When the point defect Bi_{Sb} in Pd2LaBaSb2 (P-3m1) (substituted fraction x = 1/8) is calculated with DFT (r2SCAN), the energy of substitution is 0.63 eV.

We ran hybrid DFT (HSE06) on a (100) slab of Rh2TaMg (I4/mmm) (d_slab = 8.4 Å) (remark: doubtful: it includes the strain energy of another functional's geometry) and found that its specific surface energy is 2.14 J m-2.

We ran hybrid DFT (HSE06) on VMg4O5 (I4/m) (remark: not the ground state) and found that its magnetization M is 0.30 Bohr magnetons per atom.

When Co substituting for Pd in Fr2PdBr6 (Fm-3m) (1 in 4) is calculated with HSE06+SOC, the calculated ε(lowest unoccupied) − ε(highest occupied) is 1.104 eV, the net spin magnetic moment per cell is 1.006 Bohr magnetons and the largest magnitude of the atomic orbital moment μL is 1.087 Bohr magnetons.

When a (100) slab of Al3Ni2Ru3Ti2 (C2/m) (d_slab = 11.9 Å) is calculated with hybrid DFT (HSE06) (remark: doubtful: it includes the strain energy of another functional's geometry), the specific surface energy is 2.45 J m-2.

We ran HSE12 on the neutral point defect Au_{i} in AuSrBa2 (P4/mmm) (supercell of 32 atoms) and found that its DOS within ~0.4 eV of EF is 0.757 states/eV per atom.

When BaSrO2 (P4/mmm) is calculated with PBEsol+D3, the bulk modulus B is 87 GPa.

When a (110) film of W5As4 (about 14 Å thick) is calculated with DFT (r2SCAN), the DOS within ~0.2 eV of EF is 0.513 states/eV per atom.

We ran DFT (r2SCAN) on the point defect P_{S} (site 2 of 6) in a sheet of ordered W0.8Mo0.2S1.2Te0.8 (substituted fraction x = 1/18) and found that its energy of substitution is 1.89 eV.

We ran DFT (r2SCAN) on CuMgO2 (Cmme) and found that its lattice parameter a is 6.026 Å, its b-axis length is 8.224 Å and its c is 3.024 Å.

When ordered Ag2Si0.5Ge0.5S3 (P21) is calculated with DFT (r2SCAN), the formation enthalpy is -0.39 eV atom⁻¹.

We ran DFT (LDA) on V4TiTaHf2Ge4 (Amm2) (remark: doubtful: it includes the strain energy of another functional's geometry) and found that its formation enthalpy is -0.59 eV atom⁻¹.

We ran PET-OMat-S+D3(BJ) (machine-learned potential) on Hg2ZnSe3 (P1) and found that its average volume per atom is 24.1 A^3/atom.

We ran r²SCAN+rVV10 on a 2D slab of InSrBF6 (P1) (1L) and found that its formation enthalpy is -3.14 eV atom⁻¹.

We ran HISS on the (110) surface of Rh2NiGe (Fm-3m) (4.2 Å film) (remark: doubtful: it includes the strain energy of another functional's geometry) and found that its specific surface energy is 1.30 J m-2.

When a (110) slab of WTi2CaO8 (C2/m) (d_slab = 14.1 Å) is calculated with DFT (r2SCAN), the ionisation energy is 7.85 eV.